1. elemental silicon (Si), Feᵢ–B_Si, charge 0, spin 3/2, about C3v symmetry, nucleus: Si with 1 B at 2.07 Å and 3 Si at 2.39 Å, 4.33 Å from the atom with the most spin: PBEsol on HSE06 geometries Voronoi spin population of the atom 0.026 electrons
2. alpha-quartz silicon(IV) oxide (space group P3₂21, no. 154), P_Si–N_O, charge +1, spin 1/2, about C1 symmetry, nucleus: Si with 3 O at 1.60 Å and 1 N at 1.75 Å, 1.75 Å from the atom with the most spin: PBEsol on HSE06 geometries Voronoi spin population of the atom -0.001 electrons
3. 4H-carborundum (space group P6₃mc, no. 186), point defect Mg_Si, 4H polytype, charge 0, spin 1, on the quasi-cubic site of Si, about Cs symmetry, nucleus: Si with 4 C at 1.85 to 1.89 Å, 1.85 Å from the atom with the most spin, mean of 2 alike: PBEsol on HSE06 geometries Voronoi spin population of the atom 0.008 electrons
4. β-trisilicon tetranitride, point defect Cr_Si, charge +1, spin 1/2, about Cs symmetry, nucleus: Cr with 4 N at 1.77 to 1.79 Å, part of the defect and with the most spin: r²SCAN on HSE06 geometries Voronoi spin population of the atom 1.113 electrons
5. zinc-blende Si₀.₅Ge₀.₅, Hᵢ–V_Si, an ordered alloy, charge -1, spin 1, about C3v symmetry, nucleus: Si with 4 Ge at 2.40 to 2.43 Å, 2.43 Å from the atom with the most spin, mean of 6 alike: HSE06 Voronoi spin population of the atom 0.057 electrons, PAW-sphere s spin population of the atom 0.003 electrons, p-projected spin magnetization within the atom's PAW sphere 0.016 electrons, integrated d spin density inside the atomic PAW sphere 0.003 electrons
6. disilicon dinitride oxide (Si₂N₂O) (space group Cmc2₁, no. 36), point defect Zn_Si, charge 0, spin 1, about C1 symmetry, nucleus: Si with 1 O at 1.61 Å and 3 N at 1.71 to 1.73 Å, 1.73 Å from the atom with the most spin: DD-PBE0 on HSE06 geometries Voronoi spin population of the atom -0.001 electrons
7. wurtzite GaN (space group P63mc), B on Ga's site next to a vacancy of Ga, charge -2, spin 1/2, about C1 symmetry, nucleus: Ga with 4 N at 1.93 to 2.00 Å, 2.0 Å from the atom with the most spin: r²SCAN on HSE06 geometries Voronoi spin population of the atom -0.007 electrons
8. baddeleyite-type hafnium(IV) oxide, point defect La_Hf, charge +1, spin 1, about C1 symmetry, nucleus: Hf with 7 O at 2.02 to 2.29 Å, 3.92 Å from the atom with the most spin: PBEsol on HSE06 geometries (remark: a lower, rearranged state exists) Voronoi spin population of the atom 0.006 electrons